DFT results

r2SCAN+rVV10 gives tetragonal ZnSiAs<sub>2</sub>(100) on top of monoclinic HfSe<sub>3</sub>(001) a work of interfacial separation of 0.18 J/m2, a minimum atom–atom distance between film and substrate of 3.58 Å and an interfacial dipole of -0.01 eV.
r2SCAN predicts that Si(110) covered by ErSi, with segregated Hf has an interfacial energy per unit area (γ<sub>int</sub>) of 0.65 J/m2.